Simulation summary

Calculations on the gas-phase dissociation AsOCl2 → AsCl2 + O with r2SCAN-D4//ωB97X-D3(BJ) (remark: not checked against measurements) yield a 0 K bond dissociation energy of 3.50 eV.
With r2SCAN-D4//ωB97X-D3(BJ), we obtain for the gas-phase dissociation Si(SiH3)Cl → Si(SiH3) + Cl (remark: not checked against measurements) a 0 K bond dissociation energy of 4.29 eV.
Calculations on the gas-phase dissociation GeMe3 → GeMe2 + CH3 with CCSD(T)//ωB97X-D3(BJ) (remark: not checked against measurements; a structure keeps a stray imaginary mode) yield a 0 K bond dissociation energy of 2.05 eV.
With B2GP-PLYP-D3(BJ)//ωB97X-D3(BJ), we obtain for the gas-phase dissociation MoMeCl5 → MoMeCl4 + Cl (remark: not checked against measurements) a 0 K bond dissociation energy of 1.55 eV.